Simulation summary

Compound  Symmetry  Case  Method  Remark  Result  expt.
rhombohedral InPSZn  #160  -  GGA-PBEsol  -  lowest zone-center optical phonon frequency (negative if imaginary) 59.66 cm^-1  -
ST12 Ge  -  +2.4% uniaxial strain along [110], other dimensions held  CHGNet 0.3.0 (machine-learned potential)  doubtful: it relaxed to a cell whose proportions differ from the given one's by over 8%  lowest zone-center optical phonon frequency (negative if imaginary) 20.22 cm^-1  -
rhombohedral CuInCl4 (copper indium chloride)  #166  -  MACE-MPA-0 (machine-learned potential)  -  lowest zone-center optical phonon frequency (negative if imaginary) -99.21 cm^-1  -
hexagonal ordered Si0.5Ge0.5  #187  +0.8% biaxial strain in the (0001) plane  r²SCAN  -  lowest zone-center optical phonon frequency (negative if imaginary) 77.01 cm^-1  -
forsterite (Mg2O4Si)  -  at 4.5 GPa  GGA-PBEsol  -  lowest zone-center optical phonon frequency (negative if imaginary) 105.0 cm^-1; mean high-frequency relative permittivity 2.872; mean long-wavelength refractive index 1.695  Mg2O4Si (orthorhombic, Pnma) at ambient pressure: refractive index = 1.65 (at 589 nm)
hexagonal close-packed Ni  -  +0.8% uniaxial strain along [1-100]  MACE-MPA-0 (machine-learned potential)  -  lowest zone-center optical phonon frequency (negative if imaginary) 134.3 cm^-1  -
ordered AlSe0.5S0.5  -  2D form, on the lattice of Ga2SeS  GGA-PBEsol  -  lowest zone-center optical phonon frequency (negative if imaginary) 70.47 cm^-1  -
trigonal ordered CdS0.5Se0.5  #156  +3% biaxial strain in the (11-20) plane  PBE+D3  -  lowest zone-center optical phonon frequency (negative if imaginary) 37.02 cm^-1  -
w-BN  P63mc  +1.2% biaxial strain in the (0001) plane  PET-OMAD-S (machine-learned potential)  -  lowest zone-center optical phonon frequency (negative if imaginary) 437.4 cm^-1  -
Mg4GeSiO8  F-43m  on the lattice of Mg4SnSiO8  MACE-MPA-0 (machine-learned potential)  -  lowest zone-center optical phonon frequency (negative if imaginary) 165.7 cm^-1  -
tetragonal SnSi5 (tin silicide)  #119  on the lattice of GeSi5  PET-MAD-S 1.6 (machine-learned potential)  -  lowest zone-center optical phonon frequency (negative if imaginary) 83.02 cm^-1  -
TaSe2  -  sheet  optB88-vdW  -  lowest zone-center optical phonon frequency (negative if imaginary) 128.2 cm^-1  -